Task: estimate the HSE06 on r2SCAN geometries result for an O atom (bonded to 4 Zn at 1.92 to 2.03 Å) in amorphous 1:3:6 indium-gallium-zinc oxide (non-defective cell, melt-quench realization 2) (remark: such values missed their lab check; a learned potential made the glass).
Answer: ¹⁷O quadrupole coupling C_Q (eQV_zz/h) 1.73 MHz